{"formula": "Zr2NbMoN4", "sg": "Pmm2", "case": "neutral H interstitial defect, supercell size: 32 atoms", "xc": "optB86b-vdW", "DOS within ~0.4 eV of E_F [states/eV per atom]": 0.336}
{"formula": "In4AlP3As2(11-20) slab", "sg": "R3m", "case": "film thickness 8.2 Å", "xc": "PW91", "remark": "doubtful: it includes the strain energy of another functional's geometry", "surface formation energy [J m⁻²]": 0.50}
{"formula": "NiSi", "sg": "Pmmn", "case": "(100) surface, 17.7 Å film", "xc": "DFT (PBEsol)", "surface formation energy [J m⁻²]": 1.78}
{"formula": "Sn2Ge2SeTe3", "sg": "Pm", "xc": "rev-vdW-DF2", "average layer spacing d_avg [Å]": 11.92}
{"formula": "Sn3SiGe4", "sg": "P-43m", "xc": "GFN1-xTB (tight binding)", "atomic volume [A^3/atom]": 26.7}
{"formula": "RhAl5", "sg": "Amm2", "case": "neutral Rh on the Al site (site 3 of 5), supercell size: 36 atoms", "xc": "DFT (PBEsol)", "DOS within ~0.4 eV of E_F [states/eV per atom]": 0.361}
{"formula": "Cs2SnI6 double perovskite", "case": "neutral Ne interstitial defect, supercell size: 36 atoms, reference: pure elements", "xc": "r2SCAN meta-GGA", "E_form [eV]": 0.32}
{"formula": "NaCuAs", "sg": "P6_3/mmc", "case": "neutral As vacancy, supercell size: 24 atoms, reference: pure elements", "xc": "DFT (PBE)", "remark": "doubtful: the cell, or its vacuum, may be too small for this result", "E_form [eV]": 1.35}
{"formula": "BaCdSbF", "sg": "P4/nmm", "case": "Te substituting for Sb, 25% Te doping", "xc": "DFT (PBE)", "a [Å]": 4.786, "lattice constant c [Å]": 9.464, "average nearest-neighbor distance at the 4-coordinate dopant site [Å]": 3.050, "atomic volume change ΔΩ/Ω_0 [%]": 1.323}
{"formula": "zinc-blende GaAs", "sg": "F-43m", "case": "(110) surface, 22.4 Å film", "xc": "rSCAN", "electron affinity (EA) [eV]": 4.31, "observed": "electron affinity = 4.07 eV (single crystal, (110) face, photoelectric threshold minus gap)"}
{"formula": "CdPb(11-20) slab", "sg": "P-6m2", "case": "film thickness 5.1 Å", "xc": "PET-OMat-S (machine-learned potential)", "surface formation energy [J m⁻²]": 0.24}
{"formula": "CdCl2", "sg": "R-3m", "case": "two-dimensional (2D) nanosheet, 1-layer slab", "xc": "HSE06@PBE", "electron affinity (EA) [eV]": 3.70}
{"formula": "BaNCSCl(0 1 0) slab", "sg": "P2_1/m", "case": "film thickness 4.6 Å", "xc": "DFT (PBE)", "ionization potential [eV]": 6.41}
{"formula": "Nb2AsP", "sg": "Imm2", "xc": "PET-MAD-S 1.6 (machine-learned potential)", "atomic volume [A^3/atom]": 16.8}
{"formula": "BaTa2O6", "sg": "Pbam", "case": "(100) surface, 12.2 Å film", "xc": "HSE06@PBE", "electron affinity (EA) [eV]": 2.49}
{"formula": "Ag2CuAl2", "case": "(001)-oriented film, ~9 Å thick ({110} of the parent tetragonal lattice)", "xc": "LDA (VWN)", "DOS within ~0.2 eV of E_F [states/eV per atom]": 0.315}